Simulation summary

formula; symmetry; case; method; remark; result
cubic CoCuP; F-43m, cubic; in the unit cell of CoCuAs; DFT-PBEsol; -; "elastic constant C44 52.68 GPa; largest atomic spin magnetic moment 0.000 μB; νH 0.293; vL (polycrystal) 5.025 km s⁻¹; polycrystalline shear wave velocity 2.719 km s⁻¹; Debye temperature from elastic constants 378.8 K"
rhombohedral Hf2V3Os; R-3m, rhombohedral; -; MACE-MPA-0 (machine-learned potential); -; "elastic constant C44 62.28 GPa; νH 0.352; vL (polycrystal) 4.568 km s⁻¹; polycrystalline shear wave velocity 2.184 km s⁻¹; Debye temperature from elastic constants 288.6 K"
tetragonal Co4AgRu5; P4/mmm, tetragonal; in the unit cell of Co4AgAl5; DFT-PBEsol; -; "elastic constant C44 204.6 GPa; largest atomic spin magnetic moment 1.276 μB"
tetragonal Ba2Fe2O5; P4/mmm, tetragonal; -; PET-OMat-S (machine-learned potential); not the ground state; "elastic constant C44 57.60 GPa; νH 0.297; vL (polycrystal) 5.606 km s⁻¹; polycrystalline shear wave velocity 3.013 km s⁻¹; Debye temperature from elastic constants 406.5 K"